{"compound": "MoWV2S8", "space_group": "P-6m2, No. 187", "method": "rev-vdW-DF2", "E_form [eV per atom]": -1.02}
{"compound": "Ni3Cu", "space_group": "Cmmm", "method": "r2SCAN", "magnetization M [μB/atom]": 0.44}
{"compound": "AlGa2InSe4", "space_group": "P3m1, No. 156", "method": "r2SCAN+D4", "computed min. direct gap [eV]": 1.337}
{"compound": "RuBiO3", "space_group": "R3c, No. 161", "method": "PBEsol", "mean density of states in a window of roughly ±0.2 eV centred on EF [states/eV per atom]": 0.625}
{"compound": "PbHg2P2", "space_group": "P-4m2, No. 115", "system": "pressure: 3 GPa", "method": "PBE", "lattice constant a [Å]": 3.835, "c [Å]": 7.804, "mass density [g/cm3]": 9.699, "nearest-neighbor distance averaged over all atoms [Å]": 2.790, "minimum distance from Hg to its nearest neighbors [Å]": 2.738, "first-shell Hg bond distance (max.) [Å]": 2.813}
{"compound": "3R-molybdenum diselenide", "space_group": "R3m, No. 160", "system": "under biaxial strain of -1.5% in the (0001) plane", "method": "LDA", "hole effective mass mh* harmonically averaged over directions [m₀]": 1.058, "strain energy [meV/atom]": 6.619, "direction-averaged in-plane stress σip (positive for tension) [GPa]": -3.628, "observed": "MoSe2 (phase not stated): hole mass = 0.67 m_e (monolayer, spin-resolved, lighter of two spin-split valence bands)"}
{"compound": "Mn5CdSe6", "space_group": "C2/m, No. 12", "method": "PBE", "remark": "not the ground state", "magnetization M [μB/atom]": 1.90}
{"compound": "Zr3TiO8", "space_group": "C222, No. 21", "method": "MACE-MPA-0+D3(BJ) (machine-learned potential)", "E_form [eV per atom]": -3.42}